Task: estimate the TASK on r2SCAN+rVV10 geometries result for Sn-substituted 2H-WS2 (P63/mmc, 4.17% of W replaced, N_Sn = 7.7×10²⁰ cm⁻³) (layered bulk, periodic dopants (q = 0), undoped r2SCAN+rVV10 cell, w/o SOC) (remark: not checked against measurements; its carriers are neither clearly free nor bound).
Answer: calculated lowest unoccupied minus highest occupied band energy in the doped supercell over the k-point set 0.000 eV